Simulation summary

[r2SCAN ΔSCF on r2SCAN+rVV10 geometries] hydroxyl-covered wurtzite-type ZnO(0001) bearing 5.6 bridge-bonded OH groups per square nanometer, Zn atom (in C2H5Zn; bonded to C, and to 2 O of the surface) of the adsorbed product of the step O-H* + ZnEt2 → O-ZnEt* + C2H6, coverage 0.92 per nm² (remark: its lab check passed, but had no case like this; the slab has an unscreened polarization field; the product may have lower forms): final-state (screening) part of the Zn 2p3/2 shift (relative to the substrate's own line) = -0.19 eV